{"formula": "KEr2CuSe4", "sg": "#63", "xc": "r²SCAN", "remark": "4f levels left out", "theoretical bandgap energy [eV]": 1.14}
{"formula": "Cs2MnF5", "sg": "#123", "xc": "r2SCAN+U", "cell volume per atom [Å3/atom]": 21.7}
{"formula": "Mg14ZnMnO16", "sg": "#123", "xc": "PBEsol+DMFT at 600 K", "proportion of states on the magnetic ions at that gap's poorer edge [%]": 0.00}
{"formula": "In4SbAs3", "sg": "P-43m", "xc": "the RPA on the bulk modulus (on r2SCAN's orbitals)", "RPA bulk modulus [GPa]": 55.4}
{"formula": "C12N2Br2F8(011) surface", "sg": "#14", "xc": "r2SCAN+D4", "E_surf [J/m2]": 0.14}
{"formula": "MgTeF6", "sg": "#148", "xc": "r²SCAN", "cell volume per atom [Å3/atom]": 14.3}
{"formula": "BeSiAsP", "sg": "#9", "xc": "r2SCAN+rVV10", "theoretical density [g/cm³]": 3.36, "E_hull (compound itself excluded from the hull) [meV/atom]": 3, "cohesive energy of the solid [eV atom⁻¹]": 4.20}
{"formula": "Ca4MgO5", "sg": "#12", "xc": "r²SCAN", "bulk modulus K [GPa]": 121}